First-principles data

Task: estimate the DFT-r2SCAN result for the (001) surface of orthorhombic La3Mg4Zn4 (Immm, #71) (terminated by 2 Mg over Zn and, on the other side, terminated by La over LaZn2).
Answer: mean surface energy 0.91 J/m² and mean tensile surface stress averaged over directions 0.6 N/m